Simulation summary

DFT-HSE06 gives a neutral F vacancy (site 5 of 5) in NaHf2VF11 (space group C2/m) (30-atom cell) a theoretical widest gap near the Fermi level of 5.276 eV, a theoretical gap between filled and empty levels of 2.196 eV, a net spin moment of the cell of 7 μB and a largest spin moment on one atom of 2.547 μB.